DFT results

HSE06 on r²SCAN geometries gives a Ga atom (bonded to 4 O at 1.80 to 1.86 Å) in amorphous form of Ga2O3 (quenched, defect-free, sample ID 8) (remark: such values missed their lab check; a learned potential made the glass) a ⁷¹Ga quadrupole coupling C_Q (eQV_zz/h) of -20.3 MHz.
HSE06 on r²SCAN geometries predicts that a Ga atom (bonded to 4 O at 1.80 to 1.90 Å) (the higher in coupling of 2 such) in amorphous gallium-zinc oxide (2:1 Ga:Zn) (quenched, defect-free, sample ID 6) (remark: such values missed their lab check; a learned potential made the glass) has a ⁷¹Ga quadrupole coupling C_Q (eQV_zz/h) of 24.7 MHz.
LAK on r²SCAN geometries predicts that a Ga atom (bonded to 4 O; 3.09 Å from the defect) at an O vacancy with one H 2.3 Å away (charge -1; as H on metal; the missing O was bonded to 1 In and 3 Ga; the metals nearest to the vacant site are Ga at 1.6 Å, Ga at 1.7 Å, Ga at 2.3 Å, In at 2.7 Å and Ga at 3.3 Å) in amorphous indium-gallium oxide (1:2 In:Ga) (remark: such values missed their lab check; a learned potential made the glass; metals trap two of the electrons, and in HSE06 such forms are almost never as stable as charge +1) has a ⁷¹Ga quadrupole coupling C_Q (eQV_zz/h) of 14.3 MHz.
HSE06 on r²SCAN geometries gives a Ga atom (with a share of the trapped electrons; neighbours O at 1.86, 1.87 and 1.91 Å; nearest metal Ga at 2.40 Å; 2.39 Å from the defect) at interstitial H (charge -1; as a hydroxyl; nearest metals Ga at 2.3 Å, Ga at 2.4 Å, Ga at 2.4 Å, Zn at 2.7 Å and Ga at 3.1 Å) in amorphous gallium-zinc oxide (5:1 Ga:Zn) (remark: such values missed their lab check; a learned potential made the glass; metals trap two of the electrons; includes a lasting rearrangement of the glass) a ⁷¹Ga quadrupole coupling C_Q (eQV_zz/h) of -25.0 MHz and an EFG asymmetry parameter η of 0.45.
LAK on r²SCAN geometries predicts that a Ga atom (with a share of the trapped electrons; neighbours O at 1.89, 1.95 and 1.98 Å; nearest metal Ga at 2.59 Å; 1.41 Å from the defect) at an O vacancy (charge 0; the missing O was bonded to 3 Ga; nearest metals Ga at 1.4 Å, Ga at 1.6 Å, Ga at 2.8 Å, Ga at 3.2 Å and Ga at 3.4 Å) in amorphous indium-gallium oxide (1:5 In:Ga) (remark: such values missed their lab check; a learned potential made the glass) has a ⁷¹Ga quadrupole coupling C_Q (eQV_zz/h) of -22.3 MHz and an EFG asymmetry parameter η of 0.64.
r2SCAN meta-GGA predicts that a Ga atom (bonded to 4 O; 3.31 Å from the defect) at an O vacancy holding two H (charge +2; as one H on metal and a hydroxyl; the missing O was bonded to 2 Ga and 1 Zn; nearest metals Ga at 1.9 Å, Ga at 2.2 Å, Zn at 2.6 Å, Ga at 3.0 Å and Ga at 3.6 Å) in amorphous oxide with a metal composition of In:Ga:Zn = 1:4:1 (remark: such values missed their lab check; a learned potential made the glass; the sign means little, as η is near 1) has a ⁷¹Ga quadrupole coupling C_Q (eQV_zz/h) of -18.8 MHz and an EFG asymmetry parameter η of 0.98.
r2SCAN meta-GGA gives a Ga atom (bonded to 4 O; 3.34 Å from the defect) at interstitial H (charge +1; as a hydroxyl; nearest metals Ga at 2.3 Å, Ga at 2.5 Å, Ga at 2.5 Å, Ga at 2.9 Å and Zn at 3.0 Å) in amorphous In-Ga-Zn oxide (In:Ga:Zn = 2:3:1) (remark: such values missed their lab check; a learned potential made the glass; includes a lasting rearrangement of the glass) a ⁷¹Ga quadrupole coupling C_Q (eQV_zz/h) of 12.4 MHz and an EFG asymmetry parameter η of 0.83.
r2SCAN meta-GGA predicts that a Ga atom (bonded to 4 O; 3.57 Å from the defect) at interstitial H (charge -1; as a hydroxyl; nearest metals Zn at 2.3 Å, Zn at 2.4 Å, Zn at 2.4 Å, Zn at 2.7 Å and Ga at 2.9 Å) in amorphous gallium-zinc oxide (1:2 Ga:Zn) (remark: such values missed their lab check; a learned potential made the glass; it may ionize in a larger cell; metals trap two of the electrons, and in HSE06 such forms are almost never as stable as charge +1; includes a lasting rearrangement of the glass) has a ⁷¹Ga quadrupole coupling C_Q (eQV_zz/h) of 8.4 MHz and an EFG asymmetry parameter η of 0.72.